## HfN4Ti3 (Pmm2, #25)
DFT-LDA results
remark: doubtful: it includes the strain energy of another functional's geometry
ΔEf: -2.06 eV atom⁻¹